compound	system	method	distance from the Cd centre to the nearest ligand O atom [Å]	maximum Cd–O distance (central atom to ligand) [Å]	oxygen–cadmium–oxygen angle [°]
gaseous Cd(OH)2⁺	doublet, cation of: dihydroxocadmium	ωB97X-D3(BJ)	1.926	2.171	175